Calculated properties

| compound | functional | remark | result |
|---|---|---|---|
| gas-phase reaction BMe3 + NH3 → BMe2(NH2) + CH4 | transition-state theory on PBE0-D3(BJ) | not checked against measurements; the barrier from the reactants' complex may be much higher | log10 of the effective first-order rate constant in s⁻¹ for 100 Pa of coreactant at 200 °C -7.4; log10 of the effective first-order rate constant in s⁻¹ for 100 Pa of coreactant at 300 °C -5.7; log10 of the effective first-order rate constant in s⁻¹ for 100 Pa of coreactant at 400 °C -4.4 |
| gas-phase reaction Sb(SiMe3)3 + NH3 → Sb(SiMe3)2(NH2) + SiHMe3 | transition-state theory on PBE0-D3(BJ) | not checked against measurements; the barrier from the reactants' complex may be much higher | log10 of the effective first-order rate constant in s⁻¹ for 100 Pa of coreactant at 200 °C -22.0; log10 of the effective first-order rate constant in s⁻¹ for 100 Pa of coreactant at 300 °C -17.6; log10 of the effective first-order rate constant in s⁻¹ for 100 Pa of coreactant at 400 °C -14.6 |
| gas-phase reaction SiI4 + H2O → SiI3(OH) + HI | transition-state theory on ωB97M-V//PBE0-D3(BJ) | not checked against measurements; the barrier from the reactants' complex may be much higher | log10 of the effective first-order rate constant in s⁻¹ for 100 Pa of coreactant at 200 °C -5.4; log10 of the effective first-order rate constant in s⁻¹ for 100 Pa of coreactant at 300 °C -3.9; log10 of the effective first-order rate constant in s⁻¹ for 100 Pa of coreactant at 400 °C -2.8 |
| gas-phase reaction Nb(OEt)5 + HF → NbF(OEt)4 + EtOH | transition-state theory on ωB97M(2)//PBE0-D3(BJ) | not checked against measurements; the reactants first form a complex; a lower saddle may have been missed; the barrier from the reactants' complex may be much higher | log10 of the effective first-order rate constant in s⁻¹ for 100 Pa of coreactant at 200 °C 5.2; log10 of the effective first-order rate constant in s⁻¹ for 100 Pa of coreactant at 300 °C 4.7; log10 of the effective first-order rate constant in s⁻¹ for 100 Pa of coreactant at 400 °C 4.3 |
| the gas-phase reaction La(NMe2)3 + NH3 → La(NH2)(NMe2)2 + HNMe2 | transition-state theory on PBE0-D3(BJ) | not checked against measurements; the saddle lies below the separated products; the reactants first form a complex; the barrier from the reactants' complex may be much higher; at the collision or kT/h limit | log10 of the effective first-order rate constant in s⁻¹ for 100 Pa of coreactant at 200 °C 7.0 |
| gas-phase reaction Ga(NEtMe)3 + H2S → Ga(NEtMe)2(SH) + HNEtMe | transition-state theory on PBE0-D3(BJ) | not checked against measurements; the reactants first form a complex; the barrier from the reactants' complex may be much higher | log10 of the effective first-order rate constant in s⁻¹ for 100 Pa of coreactant at 200 °C 3.2; log10 of the effective first-order rate constant in s⁻¹ for 100 Pa of coreactant at 300 °C 2.9; log10 of the effective first-order rate constant in s⁻¹ for 100 Pa of coreactant at 400 °C 2.7 |
| gas-phase reaction SiMe2(OMe)2 + NH3 → SiMe(NH2)(OMe)2 + CH4 | transition-state theory on PBE0-D3(BJ) | not checked against measurements; the barrier from the reactants' complex may be much higher | log10 of the effective first-order rate constant in s⁻¹ for 100 Pa of coreactant at 200 °C -19.2; log10 of the effective first-order rate constant in s⁻¹ for 100 Pa of coreactant at 300 °C -15.4; log10 of the effective first-order rate constant in s⁻¹ for 100 Pa of coreactant at 400 °C -12.8 |
| the gas-phase reaction ZnF2 + H2O → ZnF(OH) + HF | transition-state theory on PBE0-D3(BJ) | not checked against measurements; the saddle lies below the separated products; the reactants first form a complex; the barrier from the reactants' complex may be much higher | log10 of the effective first-order rate constant in s⁻¹ for 100 Pa of coreactant at 200 °C 4.9; log10 of the effective first-order rate constant in s⁻¹ for 100 Pa of coreactant at 300 °C 5.2; log10 of the effective first-order rate constant in s⁻¹ for 100 Pa of coreactant at 400 °C 5.0 |
| the gas-phase reaction Mo(MeCp)(CO)2(NO) + NH3 → Mo(NH2)(CO)2(NO) + MeCpH | transition-state theory on ωB97M(2)//PBE0-D3(BJ) | not checked against measurements; the saddle lies below the separated products; the barrier from the reactants' complex may be much higher | log10 of the effective first-order rate constant in s⁻¹ for 100 Pa of coreactant at 200 °C -16.2; log10 of the effective first-order rate constant in s⁻¹ for 100 Pa of coreactant at 300 °C -12.8; log10 of the effective first-order rate constant in s⁻¹ for 100 Pa of coreactant at 400 °C -10.5 |
| gas-phase reaction GaMe2(OiPr) + NH3 → GaMe(NH2)(OiPr) + CH4 | transition-state theory on PBE0-D3(BJ) | not checked against measurements; the barrier from the reactants' complex may be much higher | log10 of the effective first-order rate constant in s⁻¹ for 100 Pa of coreactant at 200 °C -6.8; log10 of the effective first-order rate constant in s⁻¹ for 100 Pa of coreactant at 300 °C -5.2; log10 of the effective first-order rate constant in s⁻¹ for 100 Pa of coreactant at 400 °C -4.1 |
| the gas-phase reaction Sc(OEt)3 + NH3 → Sc(NH2)(OEt)2 + EtOH | transition-state theory on ωB97M-V//PBE0-D3(BJ) | not checked against measurements; the saddle lies below the separated products; the reactants first form a complex; the barrier from the reactants' complex may be much higher | log10 of the effective first-order rate constant in s⁻¹ for 100 Pa of coreactant at 200 °C -1.1; log10 of the effective first-order rate constant in s⁻¹ for 100 Pa of coreactant at 300 °C 0.4; log10 of the effective first-order rate constant in s⁻¹ for 100 Pa of coreactant at 400 °C 1.4 |
| gas-phase reaction ZrI4 + H2S → ZrI3(SH) + HI | transition-state theory on PBE0-D3(BJ) | not checked against measurements; the saddle lies below the separated products; the barrier from the reactants' complex may be much higher | log10 of the effective first-order rate constant in s⁻¹ for 100 Pa of coreactant at 200 °C -2.3; log10 of the effective first-order rate constant in s⁻¹ for 100 Pa of coreactant at 300 °C -1.3; log10 of the effective first-order rate constant in s⁻¹ for 100 Pa of coreactant at 400 °C -0.6 |
| gas-phase reaction SiMeCl3 + HF → SiFCl3 + CH4 | transition-state theory on ωB97M(2)//PBE0-D3(BJ) | not checked against measurements; the barrier from the reactants' complex may be much higher | log10 of the effective first-order rate constant in s⁻¹ for 100 Pa of coreactant at 200 °C -17.1; log10 of the effective first-order rate constant in s⁻¹ for 100 Pa of coreactant at 300 °C -13.7; log10 of the effective first-order rate constant in s⁻¹ for 100 Pa of coreactant at 400 °C -11.3 |
| gas-phase reaction Al(OtBu)3 + NH3 → Al(NH2)(OtBu)2 + tBuOH | transition-state theory on PBE0-D3(BJ) | not checked against measurements; the saddle lies below the separated products; the reactants first form a complex; the barrier from the reactants' complex may be much higher | log10 of the effective first-order rate constant in s⁻¹ for 100 Pa of coreactant at 200 °C 4.2; log10 of the effective first-order rate constant in s⁻¹ for 100 Pa of coreactant at 300 °C 5.2; log10 of the effective first-order rate constant in s⁻¹ for 100 Pa of coreactant at 400 °C 5.6 |
| gas-phase reaction Ti(OMe)4 + NH3 → Ti(NH2)(OMe)3 + MeOH | transition-state theory on r²SCAN-D4//PBE0-D3(BJ) | not checked against measurements; the saddle lies below the separated products; the barrier from the reactants' complex may be much higher | log10 of the effective first-order rate constant in s⁻¹ for 100 Pa of coreactant at 200 °C -3.1; log10 of the effective first-order rate constant in s⁻¹ for 100 Pa of coreactant at 300 °C -2.1; log10 of the effective first-order rate constant in s⁻¹ for 100 Pa of coreactant at 400 °C -1.4 |
| the gas-phase reaction SiMe3(NEt2) + H2O → SiMe3(OH) + HNEt2 | transition-state theory on r²SCAN-D4//PBE0-D3(BJ) | not checked against measurements; the barrier from the reactants' complex may be much higher | log10 of the effective first-order rate constant in s⁻¹ for 100 Pa of coreactant at 200 °C -6.9; log10 of the effective first-order rate constant in s⁻¹ for 100 Pa of coreactant at 300 °C -5.3; log10 of the effective first-order rate constant in s⁻¹ for 100 Pa of coreactant at 400 °C -4.3 |
| gas-phase reaction TaBr5 + NH3 → TaBr4(NH2) + HBr | transition-state theory on PBE0-D3(BJ) | not checked against measurements; the barrier from the reactants' complex may be much higher | log10 of the effective first-order rate constant in s⁻¹ for 100 Pa of coreactant at 200 °C -0.6; log10 of the effective first-order rate constant in s⁻¹ for 100 Pa of coreactant at 300 °C -0.1; log10 of the effective first-order rate constant in s⁻¹ for 100 Pa of coreactant at 400 °C 0.3 |
| gas-phase reaction Si(NEt2)4 + H2S → Si(NEt2)3(SH) + HNEt2 | transition-state theory on PBE0-D3(BJ) | not checked against measurements; the barrier from the reactants' complex may be much higher | log10 of the effective first-order rate constant in s⁻¹ for 100 Pa of coreactant at 200 °C -17.4; log10 of the effective first-order rate constant in s⁻¹ for 100 Pa of coreactant at 300 °C -14.1; log10 of the effective first-order rate constant in s⁻¹ for 100 Pa of coreactant at 400 °C -11.8 |
| gas-phase reaction AsCl3 + NH3 → AsCl2(NH2) + HCl | transition-state theory on r²SCAN-D4//PBE0-D3(BJ) | not checked against measurements; the saddle lies below the separated products; the barrier from the reactants' complex may be much higher | log10 of the effective first-order rate constant in s⁻¹ for 100 Pa of coreactant at 200 °C 0.3; log10 of the effective first-order rate constant in s⁻¹ for 100 Pa of coreactant at 300 °C 0.7; log10 of the effective first-order rate constant in s⁻¹ for 100 Pa of coreactant at 400 °C 1.1 |
| gas-phase reaction SiH(NMe2)3 + H2O → Si(NMe2)3(OH) + H2 | transition-state theory on r²SCAN-D4//PBE0-D3(BJ) | not checked against measurements; the barrier from the reactants' complex may be much higher | log10 of the effective first-order rate constant in s⁻¹ for 100 Pa of coreactant at 200 °C -12.7; log10 of the effective first-order rate constant in s⁻¹ for 100 Pa of coreactant at 300 °C -10.1; log10 of the effective first-order rate constant in s⁻¹ for 100 Pa of coreactant at 400 °C -8.3 |
| the gas-phase reaction InMe2(OiPr) + NH3 → InMe2(NH2) + iPrOH | transition-state theory on ωB97M-V//PBE0-D3(BJ) | not checked against measurements; the saddle lies below the separated products; the reactants first form a complex; the barrier from the reactants' complex may be much higher | log10 of the effective first-order rate constant in s⁻¹ for 100 Pa of coreactant at 200 °C 5.0; log10 of the effective first-order rate constant in s⁻¹ for 100 Pa of coreactant at 300 °C 4.4; log10 of the effective first-order rate constant in s⁻¹ for 100 Pa of coreactant at 400 °C 4.1 |
| the gas-phase reaction SiH(NMe2)3 + NH3 → SiH(NH2)(NMe2)2 + HNMe2 | transition-state theory on PBE0-D3(BJ) | not checked against measurements; the barrier from the reactants' complex may be much higher | log10 of the effective first-order rate constant in s⁻¹ for 100 Pa of coreactant at 200 °C -9.4; log10 of the effective first-order rate constant in s⁻¹ for 100 Pa of coreactant at 300 °C -7.5; log10 of the effective first-order rate constant in s⁻¹ for 100 Pa of coreactant at 400 °C -6.2 |
| gas-phase reaction Sn(OtBu)4 + NH3 → Sn(NH2)(OtBu)3 + tBuOH | transition-state theory on PBE0-D3(BJ) | not checked against measurements; the saddle lies below the separated products; the barrier from the reactants' complex may be much higher | log10 of the effective first-order rate constant in s⁻¹ for 100 Pa of coreactant at 200 °C -0.9; log10 of the effective first-order rate constant in s⁻¹ for 100 Pa of coreactant at 300 °C -0.3; log10 of the effective first-order rate constant in s⁻¹ for 100 Pa of coreactant at 400 °C 0.1 |
| the gas-phase reaction AsH2(tBu) + NH3 → AsH2(NH2) + isobutane | transition-state theory on r²SCAN-D4//PBE0-D3(BJ) | not checked against measurements; the barrier from the reactants' complex may be much higher | log10 of the effective first-order rate constant in s⁻¹ for 100 Pa of coreactant at 200 °C -24.7; log10 of the effective first-order rate constant in s⁻¹ for 100 Pa of coreactant at 300 °C -19.9; log10 of the effective first-order rate constant in s⁻¹ for 100 Pa of coreactant at 400 °C -16.6 |
| the gas-phase reaction MoCp2H2 + H2 → MoCpH3 + CpH | transition-state theory on PBE0-D3(BJ) | not checked against measurements; the saddle lies below the separated products; a ground state's spin is unsure; the products need a change of spin; oxidative addition wasn't searched | log10 of the effective first-order rate constant in s⁻¹ for 100 Pa of coreactant at 200 °C -22.7; log10 of the effective first-order rate constant in s⁻¹ for 100 Pa of coreactant at 300 °C -16.6; log10 of the effective first-order rate constant in s⁻¹ for 100 Pa of coreactant at 400 °C -12.4 |
| the gas-phase reaction AlBr3 + H2O → AlBr2(OH) + HBr | transition-state theory on ωB97M(2)//PBE0-D3(BJ) | not checked against measurements; the saddle lies below the separated products; the reactants first form a complex; the barrier from the reactants' complex may be much higher | log10 of the effective first-order rate constant in s⁻¹ for 100 Pa of coreactant at 200 °C 4.3; log10 of the effective first-order rate constant in s⁻¹ for 100 Pa of coreactant at 300 °C 4.2; log10 of the effective first-order rate constant in s⁻¹ for 100 Pa of coreactant at 400 °C 4.2 |
| gas-phase reaction NbCl5 + H2 → NbHCl4 + HCl | transition-state theory on CCSD(T)//PBE0-D3(BJ) | not checked against measurements | log10 of the effective first-order rate constant in s⁻¹ for 100 Pa of coreactant at 200 °C -8.0; log10 of the effective first-order rate constant in s⁻¹ for 100 Pa of coreactant at 300 °C -5.9; log10 of the effective first-order rate constant in s⁻¹ for 100 Pa of coreactant at 400 °C -4.4 |
| gas-phase reaction GeH4 + NH3 → GeH3(NH2) + H2 | transition-state theory on CCSD(T)//PBE0-D3(BJ) | not checked against measurements; the barrier from the reactants' complex may be much higher | log10 of the effective first-order rate constant in s⁻¹ for 100 Pa of coreactant at 200 °C -21.0; log10 of the effective first-order rate constant in s⁻¹ for 100 Pa of coreactant at 300 °C -16.6; log10 of the effective first-order rate constant in s⁻¹ for 100 Pa of coreactant at 400 °C -13.5 |
| the gas-phase reaction BiPh3 + HF → BiPh2F + C6H6 | transition-state theory on PBE0-D3(BJ) | not checked against measurements; the barrier from the reactants' complex may be much higher | log10 of the effective first-order rate constant in s⁻¹ for 100 Pa of coreactant at 200 °C -4.6; log10 of the effective first-order rate constant in s⁻¹ for 100 Pa of coreactant at 300 °C -3.3; log10 of the effective first-order rate constant in s⁻¹ for 100 Pa of coreactant at 400 °C -2.4 |
| gas-phase reaction SiMe2(OMe)2 + HF → SiMeF(OMe)2 + CH4 | transition-state theory on r²SCAN-D4//PBE0-D3(BJ) | not checked against measurements; the barrier from the reactants' complex may be much higher | log10 of the effective first-order rate constant in s⁻¹ for 100 Pa of coreactant at 200 °C -10.2; log10 of the effective first-order rate constant in s⁻¹ for 100 Pa of coreactant at 300 °C -8.0; log10 of the effective first-order rate constant in s⁻¹ for 100 Pa of coreactant at 400 °C -6.4 |
| gas-phase reaction GaBr3 + H2O → GaBr2(OH) + HBr | transition-state theory on CCSD(T)//ωB97M-V | not checked against measurements; the saddle lies below the separated products; the barrier from the reactants' complex may be much higher | log10 of the effective first-order rate constant in s⁻¹ for 100 Pa of coreactant at 200 °C -1.6; log10 of the effective first-order rate constant in s⁻¹ for 100 Pa of coreactant at 300 °C -0.7; log10 of the effective first-order rate constant in s⁻¹ for 100 Pa of coreactant at 400 °C -0.1 |
| the gas-phase reaction CoCp2 + HF → CoCpF + CpH | transition-state theory on PBE0-D3(BJ) | not checked against measurements; a ground state's spin is unsure; the products need a change of spin; the barrier from the reactants' complex may be much higher | log10 of the effective first-order rate constant in s⁻¹ for 100 Pa of coreactant at 200 °C -5.3; log10 of the effective first-order rate constant in s⁻¹ for 100 Pa of coreactant at 300 °C -3.8; log10 of the effective first-order rate constant in s⁻¹ for 100 Pa of coreactant at 400 °C -2.7 |